Calculated properties

The point defect Ag_Hg in HgGa₂Se₃Te [P1] (site fraction 1/5) was studied in WC (remark: doubtful: the moment doesn't fit the electron count, so bands are partly filled on this k-mesh), where its net magnetic moment of the simulation cell (spin only) equals 0.565 μB and its maximum site-projected spin moment equals 0.167 μB.
Within WC, Y₂ScAg₃S₆ [P31m] (remark: doubtful) is found to have a harmonic average of the effective mass of holes over crystal directions of 0.515 m_e.
Y₂Au₂ZnHg₂ [Cm] was studied in HSE06, where its calculated electronic band gap equals 0.00 eV.
Within PBEsol, AlMg₂SbO₆ [R3] is found to have a mean electronic dielectric constant ε∞ of 3.648, a long-wavelength index of refraction (isotropic average) of 1.910 and a ne − no of 0.005.
The point defect Pd_Sc⁰ in ScCr₂Pd₉ [P4/mmm] (48 atoms per supercell) was studied in r²SCAN (remark: not the ground state), where its avg. 1NN radial relaxation around the defect (+ outward, − inward) equals -0.009 angstrom and its largest host-atom relaxation distance equals 0.033 angstrom.
The point defect Sn_P (site 8 of 8) in gamma-manganese tetraphosphide (site fraction 1/32) was studied in PBEsol (remark: doubtful: the moment doesn't fit the electron count, so bands are partly filled on this k-mesh), where its calculated width of the largest electronic gap close to EF equals 0.414 eV and its calculated energy of the lowest unoccupied state relative to the highest occupied state equals 0.000 eV. Measurements on undoped MnP4 (monoclinic 8-layer (8L), C2/c) find a band gap of 0.28 eV (single crystal, thermal gap, twice the resistivity activation energy, resistivity vs temperature).
A (010) film of Y3Si (about 14 Å thick, with La for the outermost Y) was studied in r²SCAN, where its DOS near EF (about ±0.2 eV) equals 1.139 states/eV per atom.
Within LDA+SOC, V₂MoGe₆ [C222] is found to have a DOS near EF (about ±0.2 eV) of 0.536 states/eV per atom.
Within r²SCAN, SrSO2 [Aea2] is found to have a θD from the mean sound velocity of 290.9 K.
CoPdAs₆ [C2/m] was studied in MACE-MPA-0 (machine-learned potential) (remark: without LO-TO splitting), where its highest optical phonon frequency at Γ equals 266 cm-1.
Ge substituting for Al in Y3AlN [Pm-3m] (1 in 7) was studied in MS1 (remark: doubtful: it includes the strain energy of another functional's geometry), where its energy of substitution equals -0.27 eV.
a TaCo₃(100) slab [I4/mmm] (5.4 Å thick film) was studied in r²SCAN, where its net spin moment equals 0.90 μB per atom.
dicalcium cuprate [Immm] was studied in optB88-vdW, where its DOS near EF (about ±0.4 eV) equals 0.129 states/eV per atom.
Co3Cu3Sn2 [Pmmm] was studied in HISS (remark: doubtful), where its net spin moment equals 0.63 μB per atom.
a NiCu(101̄1) slab [R3̄m] (4.3 Å thick film) was studied in r²SCAN, where its net spin moment equals 0.40 μB per atom.
Within MS0, MoSi2-type Ti₂Pd [I4/mmm] is found to have a DOS near EF (about ±0.4 eV) of 0.674 states/eV per atom.